Computed values

We ran PBEsol on rescaled r2SCAN geometries on a freestanding (100) thin film (t = 2.23 nm) of tantalum(IV) carbide (space group Fm-3m) (10 atomic layers, 300 K, current along [011]) (remark: not checked against measurements) and found that its ballistic Landauer conductance per unit width at μ − EF = -0.2 eV is 27.2 G₀/nm, its ballistic Landauer conductance per unit width at μ − EF = -0.1 eV is 27.9 G₀/nm, its ballistic Landauer conductance per unit width at μ − EF = +0.1 eV is 30.1 G₀/nm and its ballistic Landauer conductance per unit width at μ − EF = +0.2 eV is 34.3 G₀/nm. When a freestanding (100) thin film (t = 1.1 nm) of copper dialuminide (space group I4/mcm) (11 atomic layers, both faces Al-terminated and cut 1.09 Å above the next Al layer, with 3.5 F atoms/nm² adsorbed in an ordered layer on the top face, 300 K, current along [010]) is calculated with r²SCAN (remark: not checked against measurements; partly reconstructed from the ideal cut), the ballistic Landauer conductance per unit width at μ − EF = -0.2 eV is 9.44 G₀/nm, the ballistic Landauer conductance per unit width at μ − EF = -0.1 eV is 10.2 G₀/nm, the ballistic Landauer conductance per unit width at μ − EF = +0.1 eV is 9.45 G₀/nm and the ballistic Landauer conductance per unit width at μ − EF = +0.2 eV is 9.80 G₀/nm. We ran RPBE on rescaled r2SCAN geometries on a free-standing 1.28 nm thick (0001) film of WC (space group P-6m2) (9 atomic layers, both faces W-terminated, with 6.8 N atoms/nm² adsorbed in an ordered layer on the top face, 300 K, current along [1-100]) (remark: not checked against measurements) and found that its ballistic Landauer conductance per width is 7.65 G₀/nm, its ballistic conductance per unit area is 0.461 ×10¹⁵ S/m², its ballistic conductance per unit area normalised by its bulk value is 1.68, its conductivity relative to bulk at the same constant relaxation time is 1.37 and its ballistic conductance relative to the clean film along the same crystal direction is 1.15. When a freestanding (0001) thin film (t = 0.79 nm) of cobalt metal (space group P6₃/mmc) (4 atomic layers, with 9.6 O atoms/nm² adsorbed in an ordered layer on the top face, 300 K, current along [11-20]) is calculated with GGA-PBEsol (remark: not checked against measurements), the ballistic Landauer conductance per unit width at μ − EF = -0.2 eV is 9.35 G₀/nm, the ballistic Landauer conductance per unit width at μ − EF = -0.1 eV is 8.94 G₀/nm, the ballistic Landauer conductance per unit width at μ − EF = +0.1 eV is 9.09 G₀/nm and the ballistic Landauer conductance per unit width at μ − EF = +0.2 eV is 9.02 G₀/nm.